Calculated properties

r²SCAN predicts that the (11-20) surface plane of Pt-Pd-Ni compound PtPd2Ni4 in #160 (slab thickness = 6.6 Å) has a density of electronic states g(E) within roughly 0.2 eV on either side of the Fermi level of 0.807 states/eV per atom, a DOS spin polarization near E_F of -58.22 % and a largest on-site spin moment of 1.177 μB.

optB88-vdW predicts that the (110) surface plane of Ba-Ga-Sn compound Ba2GaSn6 in #225 (slab thickness = 10.8 Å) has a density of electronic states g(E) within roughly 0.2 eV on either side of the Fermi level of 0.595 states/eV per atom.

r²SCAN gives the (110) surface of HfZrSi2 in P4/mmm (5.3 Å film) (remark: doubtful) a density of electronic states g(E) within roughly 0.2 eV on either side of the Fermi level of 0.353 states/eV per atom.

HSE06 gives Sr6Sb3O2 (101) in #139 (slab thickness = 4.9 Å) a density of electronic states g(E) within roughly 0.2 eV on either side of the Fermi level of 0.581 states/eV per atom.

HSE12 predicts that the (110) surface of RuRh4Al5 in P4/mmm (8.4 Å film) has a density of electronic states g(E) within roughly 0.2 eV on either side of the Fermi level of 0.255 states/eV per atom.

LDA gives the (001) surface plane of Ir2NiO6 (iridium nickel oxide) in #136 (slab thickness = 13.9 Å) a density of electronic states g(E) within roughly 0.2 eV on either side of the Fermi level of 0.734 states/eV per atom, a DOS spin polarization near E_F of -5.32 % and a largest on-site spin moment of 1.105 μB.

vdW-DF3-opt1 predicts that the (100) surface of ZrPd2Cu in Pmmn (4.6 Å film) has a density of electronic states g(E) within roughly 0.2 eV on either side of the Fermi level of 0.496 states/eV per atom.

PBEsol+SOC predicts that the (110) surface plane of Mg-Ta-Rh compound MgTaRh2 in #123 (slab thickness = 8.6 Å) has a density of electronic states g(E) within roughly 0.2 eV on either side of the Fermi level of 0.597 states/eV per atom.

vdW-DF-cx gives LaCoBC in #129 a density of electronic states g(E) within roughly 0.2 eV on either side of the Fermi level of 0.989 states/eV per atom, a DOS spin polarization near E_F of -30.80 % and a largest on-site spin moment of 0.297 μB.

GGA-PBEsol gives the (11-20) surface plane of Cu4GaTe5 (copper gallium telluride) in #160 (slab thickness = 8.3 Å) a density of electronic states g(E) within roughly 0.2 eV on either side of the Fermi level of 0.508 states/eV per atom.

GGA-PBEsol predicts that the (110) surface plane of Hf-Mn-Fe compound Hf5MnFe4 in #123 (slab thickness = 8.8 Å) has a density of electronic states g(E) within roughly 0.2 eV on either side of the Fermi level of 0.910 states/eV per atom, a DOS spin polarization near E_F of -43.94 % and a largest on-site spin moment of 2.669 μB.

HSEsol+SOC gives the (100) surface of LuPtAl in Pnma (10.0 Å film) (remark: doubtful) a density of electronic states g(E) within roughly 0.2 eV on either side of the Fermi level of 0.424 states/eV per atom.

LDA gives ScZr8 in P6/mmm a density of electronic states g(E) within roughly 0.2 eV on either side of the Fermi level of 0.759 states/eV per atom.

r²SCAN predicts that the (10-11) surface plane of Mg-Hf-Pt compound Mg2Hf2Pt3 in #166 (slab thickness = 11.7 Å) has a density of electronic states g(E) within roughly 0.2 eV on either side of the Fermi level of 0.406 states/eV per atom.

BEEF-vdW gives the Ba-Rh-Ni compound Ba2RhNi in #160 a density of electronic states g(E) within roughly 0.2 eV on either side of the Fermi level of 0.462 states/eV per atom, an average v_F of 2.977 10⁵ m/s, a DOS spin polarization near E_F of 28.94 % and a largest on-site spin moment of 0.049 μB.

GGA-PBEsol predicts that the (100) surface plane of La-Ru-Sn compound LaRuSn3 in #107 (slab thickness = 7.1 Å) has a density of electronic states g(E) within roughly 0.2 eV on either side of the Fermi level of 0.733 states/eV per atom.

LDA gives a (100) film of V3Ga2 (about 10 Å thick, with In for the outermost Ga) a density of electronic states g(E) within roughly 0.2 eV on either side of the Fermi level of 0.842 states/eV per atom.

WC gives Zr2N (zirconium nitride) in #164 a density of electronic states g(E) within roughly 0.2 eV on either side of the Fermi level of 1.021 states/eV per atom and an average v_F of 2.533 10⁵ m/s.

TM gives the (10-11) surface plane of In3Se2 (indium selenide) in #166 (slab thickness = 3.5 Å) a density of electronic states g(E) within roughly 0.2 eV on either side of the Fermi level of 0.483 states/eV per atom.

r²SCAN predicts that the (010) surface plane of Fe-Pd compound FePd5 in #65 (slab thickness = 5.7 Å) has a density of electronic states g(E) within roughly 0.2 eV on either side of the Fermi level of 0.744 states/eV per atom, a DOS spin polarization near E_F of -35.07 % and a largest on-site spin moment of 3.544 μB.

MS1 predicts that the Ba-Sr-Ag-Zn compound BaSrAg2Zn2 in #164 has a density of electronic states g(E) within roughly 0.2 eV on either side of the Fermi level of 0.610 states/eV per atom.

r²SCAN predicts that a (001) thin film of Ta-Rh-In compound Ta2Rh2In (with a thickness of about 8 Å, orientation given in the ordered crystal's own axes) has a density of electronic states g(E) within roughly 0.2 eV on either side of the Fermi level of 1.047 states/eV per atom.

r2SCAN+D4 predicts that the (10-10) surface of Ca2Mg3Ag in P63/mmc (10.5 Å film) has a density of electronic states g(E) within roughly 0.2 eV on either side of the Fermi level of 0.702 states/eV per atom.

HSE06 predicts that the (100) surface plane of Pd5Au2Sb (palladium gold antimonide) in #139 (slab thickness = 8.2 Å) (remark: doubtful) has a density of electronic states g(E) within roughly 0.2 eV on either side of the Fermi level of 0.344 states/eV per atom.